Simulation summary

ScPtGe (P63mc) by DFT (r2SCAN) → Ge 4p orbital occupancy per atom 3.2, occupied Ge 4p band centre relative to EF -3.39 eV
C8H4KNO2 (P21/c) by r2SCAN+rVV10 → N 2p orbital occupancy per atom 3.9, band center ε_2p − E_VBM of occupied N states -2.74 eV, H 1s orbital occupancy per atom 0.7, band center ε_1s − E_VBM of occupied H states -5.53 eV
trigonal NaLiHfCl6 (P-31c) by r2SCAN+rVV10 → Hf 5d orbital occupancy per atom 2.4, Cl 3p orbital occupancy per atom 5.5, band center ε_3p − E_VBM of occupied Cl states -1.36 eV
tetragonal Pd5BiTe (P4/mmm) by DFT (r2SCAN) → Pd 4d orbital occupancy per atom 9.4, occupied Pd 4d band centre relative to EF -2.87 eV, Bi 6s orbital occupancy per atom 1.7, occupied Bi 6s band centre relative to EF -11.42 eV, Bi 6p orbital occupancy per atom 3.1, occupied Bi 6p band centre relative to EF -4.11 eV
orthorhombic Zr3SbN (Cmcm) by DFT (r2SCAN) → Zr 4d orbital occupancy per atom 3.0, occupied Zr 4d band centre relative to EF -2.53 eV, Sb 5s orbital occupancy per atom 1.4, occupied Sb 5s band centre relative to EF -10.64 eV, Sb 5p orbital occupancy per atom 3.6, occupied Sb 5p band centre relative to EF -3.96 eV
trigonal Ra2SrSe3 (P-3m1) by r2SCAN+rVV10 → Se 4p orbital occupancy per atom 5.5, band center ε_4p − E_VBM of occupied Se states -0.86 eV
monoclinic Cs3Sc2ThTe6 (C2/m) by r2SCAN+rVV10 → Cs 5p orbital occupancy per atom 6.0, occupied Cs 5p band centre relative to EF -10.48 eV, Sc 3d orbital occupancy per atom 1.7, occupied Sc 3d band centre relative to EF -3.08 eV, Th 6d orbital occupancy per atom 2.5, Th 5f orbital occupancy per atom 0.6
tetragonal Pd2Pt9Cu (P4/mmm) by DFT (r2SCAN) → Pd 4d orbital occupancy per atom 9.2, occupied Pd 4d band centre relative to EF -2.81 eV, Pt 5d orbital occupancy per atom 8.9, occupied Pt 5d band centre relative to EF -3.33 eV, Cu 3d orbital occupancy per atom 9.7, occupied Cu 3d band centre relative to EF -2.16 eV
rhombohedral SrAuAl4Ge2 (R-3m) by DFT (r2SCAN) → Ge 4p orbital occupancy per atom 3.5, occupied Ge 4p band centre relative to EF -2.54 eV
triclinic ZnCl2·3H2O (P-1) by r2SCAN+rVV10 → Zn 3d orbital occupancy per atom 10, band center ε_3d − E_VBM of occupied Zn states -4.09 eV, O 2p orbital occupancy per atom 5.1, band center ε_2p − E_VBM of occupied O states -4.04 eV, H 1s orbital occupancy per atom 0.4, band center ε_1s − E_VBM of occupied H states -6.88 eV
triclinic Sr3LaTi2O8 (P1) by r2SCAN+U → O 2p orbital occupancy per atom 5.1, band center ε_2p − E_VBM of occupied O states -4.83 eV
monoclinic Ca2BiRhO6 (P2_1/c) by DFT (r2SCAN) → Bi 6s orbital occupancy per atom 1.1, band center ε_6s − E_VBM of occupied Bi states -10.00 eV, Bi 6p orbital occupancy per atom 1.2, band center ε_6p − E_VBM of occupied Bi states -5.52 eV, Rh 4d orbital occupancy per atom 7.2, band center ε_4d − E_VBM of occupied Rh states -2.58 eV
monoclinic Mg3PtIn (C2/m) by DFT (r2SCAN) → Pt 5d orbital occupancy per atom 9.4, occupied Pt 5d band centre relative to EF -3.43 eV, In 5s orbital occupancy per atom 1.5, occupied In 5s band centre relative to EF -5.99 eV, In 5p orbital occupancy per atom 3.3, occupied In 5p band centre relative to EF -2.61 eV
monoclinic Ti2FeP (P2_1/m) by DFT (r2SCAN) → Ti 3d orbital occupancy per atom 3.0, occupied Ti 3d band centre relative to EF -1.81 eV, Fe 3d orbital occupancy per atom 6.9, occupied Fe 3d band centre relative to EF -2.21 eV, P 3p orbital occupancy per atom 3.9, occupied P 3p band centre relative to EF -4.52 eV
Ba8AgAu4 (C2/m) by DFT (r2SCAN) → Ba 5p orbital occupancy per atom 6.0, occupied Ba 5p band centre relative to EF -14.55 eV, Ag 4d orbital occupancy per atom 9.9, occupied Ag 4d band centre relative to EF -4.50 eV, Au 5d orbital occupancy per atom 9.8, occupied Au 5d band centre relative to EF -4.80 eV
tetragonal Sr2Ag3In4Ge (P-4m2) by DFT (r2SCAN) → Ge 4s orbital occupancy per atom 1.5, occupied Ge 4s band centre relative to EF -8.31 eV, Ge 4p orbital occupancy per atom 3.0, occupied Ge 4p band centre relative to EF -3.03 eV
orthorhombic Y2NiRhAl4 (Amm2) by DFT (r2SCAN) → Al 3p orbital occupancy per atom 2.2, occupied Al 3p band centre relative to EF -2.84 eV
Cs2MgZnAs2 (Ibam) by r2SCAN+rVV10 → As 4p orbital occupancy per atom 4.8, band center ε_4p − E_VBM of occupied As states -1.69 eV
trigonal FrK2Br3 (P-3m1) by r2SCAN+rVV10 → K 3p orbital occupancy per atom 6.0, band center ε_3p − E_VBM of occupied K states -11.46 eV, Br 4p orbital occupancy per atom 5.8, band center ε_4p − E_VBM of occupied Br states -0.46 eV
tetragonal Ba2CaPt4Ga3 (P-4m2) by DFT (r2SCAN) → Ga 4p orbital occupancy per atom 2.4, occupied Ga 4p band centre relative to EF -3.03 eV
Pd6Cu2Au (Fmmm) by DFT (r2SCAN) → Pd 4d orbital occupancy per atom 9.4, occupied Pd 4d band centre relative to EF -2.40 eV, Cu 3d orbital occupancy per atom 9.8, occupied Cu 3d band centre relative to EF -1.96 eV, Au 5d orbital occupancy per atom 9.7, occupied Au 5d band centre relative to EF -4.32 eV
trigonal LaPdPtIn (P-3m1) by DFT (r2SCAN) → La 5d orbital occupancy per atom 2.1, occupied La 5d band centre relative to EF -2.68 eV, La 4f orbital occupancy per atom 0.2, occupied La 4f band centre relative to EF -2.40 eV, Pd 4d orbital occupancy per atom 9.3, occupied Pd 4d band centre relative to EF -3.05 eV
tetragonal BaCdAsF (P4/nmm) by DFT (r2SCAN) → As 4p orbital occupancy per atom 4.7, band center ε_4p − E_VBM of occupied As states -1.92 eV, F 2p orbital occupancy per atom 5.7, band center ε_2p − E_VBM of occupied F states -5.56 eV
YNpAs2 (P4/mmm) by DFT (r2SCAN) → As 4p orbital occupancy per atom 3.8, occupied As 4p band centre relative to EF -2.42 eV
tetragonal Ba2NiPt4Ge3 (P-4m2) by DFT (r2SCAN) → Ge 4s orbital occupancy per atom 1.6, occupied Ge 4s band centre relative to EF -8.81 eV, Ge 4p orbital occupancy per atom 3.0, occupied Ge 4p band centre relative to EF -3.56 eV
orthorhombic Ca6Pd5Au (Immm) by DFT (r2SCAN) → Pd 4d orbital occupancy per atom 9.7, occupied Pd 4d band centre relative to EF -2.67 eV, Au 5d orbital occupancy per atom 9.8, occupied Au 5d band centre relative to EF -4.82 eV
CsCo2SbBr8 (R-3) by r2SCAN+U+rVV10 → Cs 5p orbital occupancy per atom 6.0, band center ε_5p − E_VBM of occupied Cs states -6.82 eV, Co 3d orbital occupancy per atom 7.3, band center ε_3d − E_VBM of occupied Co states -3.48 eV, Sb 5s orbital occupancy per atom 2.0, band center ε_5s − E_VBM of occupied Sb states -7.74 eV
Sc6As2TeSe3 (C2/m) by DFT (r2SCAN) → Sc 3d orbital occupancy per atom 1.9, occupied Sc 3d band centre relative to EF -3.17 eV, As 4s orbital occupancy per atom 1.6, occupied As 4s band centre relative to EF -11.76 eV, As 4p orbital occupancy per atom 4.1, occupied As 4p band centre relative to EF -3.61 eV
orthorhombic Y4Pt3Au (Pmm2) by DFT (r2SCAN) → Y 4d orbital occupancy per atom 2.0, occupied Y 4d band centre relative to EF -2.60 eV, Pt 5d orbital occupancy per atom 9.0, occupied Pt 5d band centre relative to EF -3.35 eV, Au 5d orbital occupancy per atom 9.6, occupied Au 5d band centre relative to EF -5.37 eV
rhombohedral La2ZnMnO6 (R-3) by r2SCAN+U → La 5d orbital occupancy per atom 1.1, band center ε_5d − E_VBM of occupied La states -2.64 eV, La 4f orbital occupancy per atom 0.2, band center ε_4f − E_VBM of occupied La states -1.76 eV, Zn 3d orbital occupancy per atom 9.9, band center ε_3d − E_VBM of occupied Zn states -4.46 eV
orthorhombic C5H5CuN3O5 (Pnma) by r2SCAN+rVV10 → Cu 3d orbital occupancy per atom 9.3, band center ε_3d − E_VBM of occupied Cu states -2.17 eV, C 2p orbital occupancy per atom 2.3, band center ε_2p − E_VBM of occupied C states -5.86 eV, O 2p orbital occupancy per atom 4.6, band center ε_2p − E_VBM of occupied O states -3.69 eV
rhombohedral LaGaTe2 (R-3m) by r2SCAN+rVV10 → La 5d orbital occupancy per atom 1.9, La 4f orbital occupancy per atom 0.2, band center ε_4f − E_VBM of occupied La states -1.92 eV, Ga 4s orbital occupancy per atom 1.9, band center ε_4s − E_VBM of occupied Ga states -4.27 eV, Ga 4p orbital occupancy per atom 1.2